First-principles data

When Rb2PaI5Br in I4mm is calculated with r2SCAN+rVV10, the highest spin moment in any atom-centred sphere is 0.98 μB.

When HfTi2Fe4As4 in Pm is calculated with r2SCAN, the highest spin moment in any atom-centred sphere is 2.60 μB.

When CsAcCoO4 in P21/m is calculated with r2SCAN+U, the highest spin moment in any atom-centred sphere is 2.93 μB.

When Ca2La2Y in P-3m1 is calculated with r2SCAN, the highest spin moment in any atom-centred sphere is 0.10 μB.

We ran r2SCAN+U on SrCrO3 in P21/m and found that its highest spin moment in any atom-centred sphere is 1.68 μB and its energy change from the most favourable altermagnetic order to the most favourable competing order is -28 meV per magnetic atom. When SrCrO3 (tetragonal perovskite, P4/mmm) is measured, the ordered moment is 0.8 μB (for Cr, minority tetragonal phase).

When Mn4AuGeC2 in P-6m2 is calculated with r2SCAN, the highest spin moment in any atom-centred sphere is 2.63 μB and the energy change from the most favourable altermagnetic order to the most favourable competing order is -16 meV per magnetic atom.

We ran r2SCAN on Yb2ZnOsO6 in C2/m and found that its highest spin moment in any atom-centred sphere is 1.30 μB.

We ran r2SCAN+U on V3MoO6 in R3 and found that its highest spin moment in any atom-centred sphere is 1.61 μB.